DFT results

r²SCAN predicts that NaCaPbInSe₄ in C2/c has an E_f of -1.2 eV per atom.
r²SCAN+U gives LiTiWO4 in P4122 an E_f of -2.5 eV per atom.
r²SCAN+U predicts that Bi₂Ni₂O₇ in R3̄m has an E_f of -0.9 eV per atom.
HSE gives LuVIr2SbAs in P-4m2 an E_f of -0.8 eV per atom.
r²SCAN+rVV10 gives B2 CaHg an E_f of -0.6 eV per atom. In experiments on it, the formation enthalpy is -114 kJ/mol (298 K, Knudsen effusion mass spectrometry).
r²SCAN gives KNa₅AlAs₃ in P1̄ an E_f of -0.6 eV per atom.
r²SCAN predicts that Al₂Mo₃O₁₂ in R3̄ has an E_f of -2.5 eV per atom.
r²SCAN predicts that Ti₂Ta₂O₉ in Pmmn has an E_f of -3.2 eV per atom.